First-principles data

Task: estimate the ωB97M-V/SMD//B3LYP-D4 result for the wet-etch step in which aqueous OH⁻ breaks the Si-N bond of the SiCN cluster model Si(CH3)2(NH2)-NHSiH3 (3 additional explicit H₂O, etchant at 1 mol L⁻¹, associative reaction path) (remark: this method missed its lab check; ωB97M-V's Si-N barriers are far below those from measured etch rates).
Answer: gas-phase electronic term ΔE‡_gas of the Gibbs energy of activation at 25 °C -31.1 kJ mol⁻¹, continuum solvation contribution to the Gibbs energy of activation at 25 °C 38.7 kJ mol⁻¹, zero-point energy contribution to the Gibbs free energy of activation at 25 °C 14.0 kJ mol⁻¹, thermal contribution to the activation enthalpy (excluding zero-point energy) at 25 °C -7.3 kJ mol⁻¹ and −TΔ‡S (25 °C) 70.7 kJ mol⁻¹

Q: What does rev-vdW-DF2 give for *CCHCHCHC → *CCHCHCC + *H on the Al/Ir-terminated IrAl(110) facet?
A: The length of the breaking C-H bond in the transition state is 1.36 Å, the transition-state imaginary-mode wavenumber with immobile slab atoms, sign dropped is 676 1/cm, the q_ads(TS), net Bader charge is -1.51 e and the change in forward activation energy on including zero-point energy is -0.17 eV.

Task: estimate the LAK ΔSCF on r²SCAN geometries result for an O atom (bonded to 1 Ti at 1.96 Å and 2 Hf at 2.02 to 2.04 Å; 0.1 Å from the defect's centre; 1.9 Å into the monoclinic HfO2(010) from the electrode's outer plane) at an O vacancy (2.0 Å into the monoclinic HfO2(010) from the electrode's outer plane) in a stack of monoclinic HfO2(010) sandwiched between TiN(001) electrodes with an excess of 3.7 O atoms/nm² (remark: atoms' shifts narrowly missed their lab check; one small model of the interface; includes a wider rearrangement of the stack; atoms move off their sites; the defect has rebonded away from its first site; the oxide's binding energies are probably too high).
Answer: O 1s binding energy relative to the Fermi level, calibrated to one measured line 530.66 eV

Q: What does RPBE on r²SCAN+rVV10 geometries give for Zn adatom on porous free-standing graphene lacking one six-atom ring, with 6 in-plane O atoms taking the place of the rim atoms (remark: the same calculation in r2SCAN+rVV10 missed its lab check)?
A: The −ΔE_ads at the most stable site, relative to the free atom is -0.09 eV, the energy of the transition state for crossing the sheet, with the free atom as zero is 0.94 eV, the ΔE_min (ref. adatom on pristine sheet) is 0.00 eV and the ETS for penetration vs. adatom on the pristine sheet is 0.84 eV.

Q: What does PBE0-D3(BJ)//ωB97X-D3(BJ) give for gaseous HfCp2F2 (name: bis(cyclopentadienyl)difluorohafnium) (remark: not checked against measurements; more diffuse functions might bind the anion more; the ion is at best metastable)?
A: The anion VDE is 0.27 eV.

Task: estimate the LAK result for Cu4Na3S4 (#55) (r2SCAN cell and atomic positions, with b > a > c).
Answer: a-axis ρ₀λ figure of merit in the constant-mean-free-path approximation 1200 ×10⁻¹⁶ Ω m², (ρ₀λ)_b, constant mean free path 1350 ×10⁻¹⁶ Ω m², product of bulk resistivity and electron mean free path for current along c, with constant mean free path 14.7 ×10⁻¹⁶ Ω m² and ρλ product (constant mean free path, from the direction-averaged conductivity) 43.1 ×10⁻¹⁶ Ω m²

Q: What does rev-vdW-DF2 give for an adlayer of NH2 on Si-terminated TaSi2(10-12) (1.53 nm² cell) (remark: the surface itself rearranges; lies above a mixture of thinner and denser layers in rev-vdW-DF2)?
A: The WF at 13.8 per nm² is 2.22 eV and the q_Bader per adsorbate (average, 13.8 nm⁻²) is -0.77 e.

Task: estimate the r²SCAN-D4//ωB97X-D3(BJ) result for the gas-phase dissociation HNEtMe → C2H5 + NHMe (parent molecule: ethylmethylamine) (remark: not checked against measurements).
Answer: bond dissociation energy D_0 3.05 eV

Q: What does LAK on r²SCAN geometries give for an O atom (bonded to 4 In; 2.33 Å from the defect) at an O vacancy holding two H (charge +2; as one H on metal and a hydroxyl; the missing O was bonded to 4 In; nearest metals In at 2.0 Å, In at 2.3 Å, In at 2.4 Å, In at 3.0 Å and In at 3.7 Å) in amorphous In2O3 (remark: such values missed their lab check; a learned potential made the glass)?
A: The NQCC C_Q for ¹⁷O is 4.52 MHz.

Task: estimate the ωB97M-V/SMD//B3LYP-D4 result for the reaction HCl + Al(OH)2(NHAl(OH)2(H2O))(H2O) → Al(OH)2(NH2)(H2O) + AlCl(OH)2(H2O) in water (un-ionized molecules at 1 M in pure water, without explicit solvation) (remark: checked against only a few measurements).
Answer: ΔG_rxn at 25 °C -73.2 kJ mol⁻¹ and electronic reaction energy -65.8 kJ mol⁻¹

Q: What does r²SCAN+rVV10 give for an S atom (in CH3O3S; bonded to 3 O and C) of reacted MeSO3H (split into CH3O3S (on Si) and H (on O)) on dehydrated amorphous SiO2 with strained, exposed Si sites and 1.4 free OH/nm² (surface coverage 0.69 nm⁻²) (remark: one small patch, and a learned potential made the glass; the surface is metastable, as it has a lower form; other products may be lower)?
A: The shortest S–O bond length is 1.43 Å, the longest S–O bond is 1.59 Å, the internuclear distance of the sulfur-carbon bond is 1.76 Å and the height h above the top non-H atom of the adsorbate-free slab is 0.9 Å.

Q: What does PBE0-D3(BJ) on r²SCAN+rVV10 geometries give for the reaction Si-H + HF → Si-F + H2 of one molecule with one Si-H bond in hydrogenated amorphous SiCN with 21 atomic percent hydrogen (simulated as Si46N32C26H28) (at one 1.49 Å bond picked as typical, with the attacked Si bonded to H at 1.49, N at 1.80, C at 1.88 and C at 1.96 Å, and the leaving H to 1 Si) (remark: barely checked against measurements; the glass is a bond-switching model; this glass's gap and easiest reactions may be those of defects; probably about 0.2 eV too low, to judge by coupled cluster on molecules)?
A: The TS energy (relative to the isolated molecule and bare glass) is 1.28 eV and the energy barrier relative to the most stable pre-reaction complex at the bond is 1.78 eV.

Q: What does HSE06 on r²SCAN+rVV10 geometries give for polar orthorhombic (Pca21) HfO2 with Ca on 3.12% of the cation sites and compensating vacancies on 1.56% of the O sites (clamped to the polar phase's (001) plane at +3% biaxial strain, in its own lowest orientation, one quasi-random Hf31CaO63 cell) (remark: not checked against measurements)?
A: The energy above the polar Pca2_1 film is -23.2 meV per formula unit.

Task: estimate the DFT-LDA result for tetragonal Hf0.5Zr0.5O2 (P42/nmc) whose cation sites are 3.12% Y and 3.12% Gd and whose O sites are 1.56% vacant for charge compensation (0 GPa, Hf15Zr15YGdO63 quasirandom supercell, single configuration) (remark: not checked against measurements).
Answer: direction-averaged optical permittivity 5.35

Task: estimate the r2SCAN meta-GGA result for the recoil ejection of Br from the surface of clean Si(100)-p(2×2) (buckled dimers) + 5.1 HBr/nm² (Br recoil perpendicular to and away from the surface, outermost site, 1 Br–Si surface bond, cell area 1.18 nm², 0 K) (remark: this method missed its lab check on differences between elements' cohesive energies).
Answer: energy required to fully detach neutral Br without re-optimisation of any atomic positions 3.69 eV

Q: What does optB88-vdW//rev-vdW-DF2 give for Mo(NH2)Cl* → Mo(NH)Cl* + H* on the Mo/N-terminated β-Mo2N(001) surface (remark: the same calculation in rev-vdW-DF2 missed its lab check; the program warned about an electronic state)?
A: The intrinsic activation energy of the surface step, from the adsorbed reactant is 1.24 eV.

Q: What does r²SCAN+rVV10 give for HfCl4 adsorbed on a full inhibitor layer of acetic acid (bound by AcOH + OH* → C2H3O2* + H2O; 5.6 per nm²), less one molecule per cell, on Cu2O(100) with 5.6 bridging OH per nm² (a model of copper's native oxide) (1.43 nm² cell) (remark: not checked against measurements; includes a rearrangement of the surface)?
A: The adsorption energy for molecular (undissociated) adsorption, negative if favourable is -1.87 eV.

Q: What does ωB97M-V//ωB97X-D3(BJ) give for dissociative electron attachment to gas-phase TaH2 yielding TaH⁻ + H (remark: not checked against measurements; a ground state's spin is unsure)?
A: The thermochemical reaction threshold ΔE(0 K) is 2.02 eV.

Task: estimate the transition-state theory on optB88-vdW//r²SCAN+rVV10 result for (1-ethyl-1,4-cyclohexadiene)(ethylbenzene)ruthenium adsorbed on a full inhibitor layer of butanal (bound by butanal → C4H7O* + ½ H2; 5.6 per nm²) on TiN(100) (clean surface) (10 Pa gas pressure, 1.78 nm² cell) (remark: not checked against measurements; its electronic state is in doubt; with estimated vibrations).
Answer: log10 of the equilibrium fractional coverage of the molecular (non-dissociated) precursor state at 250 °C, ignoring its reactions -7.8

Task: estimate the r²SCAN+rVV10//rev-vdW-DF2 result for an adlayer of vtms on Al-terminated θ-CuAl2(001) (1.83 nm² cell, vtms: vinyltrimethylsilane, SiC5H12) (remark: not checked against measurements).
Answer: average E_ads at 0.5 adsorbates/nm², negative for exothermic adsorption -1.66 eV, average E_ads at 1.1 adsorbates/nm², negative for exothermic adsorption -1.71 eV, average E_ads at 1.6 adsorbates/nm², negative for exothermic adsorption -1.73 eV, average E_ads at 2.2 adsorbates/nm², negative for exothermic adsorption -1.73 eV and average E_ads at 2.7 adsorbates/nm², negative for exothermic adsorption -1.70 eV

Task: estimate the HSE06 on r²SCAN+rVV10 geometries result for boron-doped GaN, hexagonal BN-like polymorph with planarity enforced, 4.17% cation-site doping (in-plane cell vectors of the wurtzite phase's (0001) plane scaled by +2% biaxial strain, one special quasi-random Ga46B2N48 cell) (remark: not checked against measurements).
Answer: energy relative to the wz film 457.8 meV per formula unit

Task: estimate the HSE06 hybrid DFT result for an O vacancy in a stack of amorphous Ta2O5 between TiN(001) electrodes (3.9 Å from the electrode's outer plane at interface 1, in the amorphous Ta2O5, at a site bonded to 2 Ta, 8.6×10¹³ per cm²) (remark: one site in one model; not checked against measurements).
Answer: formation energy at the Fermi energy of the electrode, using the O2 molecule as the chemical potential reference 5.41 eV, energy change for transferring the O from this site into the electrode in place of an inner N, which shifts towards or into the interface (negative when favourable) 6.29 eV, O scavenging energy with this site's O substituting at an already empty N site in the electrode (negative = energy gain) 1.24 eV and ΔE for O transfer from this site to the nearest interface (negative = exothermic) 2.12 eV

Q: What does GGA-PBEsol give for randomly distributed O interstitials in Al3Ru2 (#139) (c = 12.0/100 per lattice site) (remark: a cell changed shape, which a film might not allow)?
A: The root mean square deviation (RMSD) of atomic positions from the lattice sites is 0.24 Å, the largest principal strain against the perfect crystal at equal volume (in any cell, uncertain by up to 2 points) is 8.2 %, the mean coordination number (CN) of an interstitial with Al atoms is 3 and the mean coordination number (CN) of an interstitial with Ru atoms is 0.9.

Task: estimate the ωB97M-V//ωB97X-D3(BJ) result for the gas-phase dissociative electron attachment e⁻ + TiF4(SMe2) → TiF3(SMe2) + F⁻ (remark: not checked against measurements).
Answer: thermochemical reaction threshold ΔE(0 K) 1.94 eV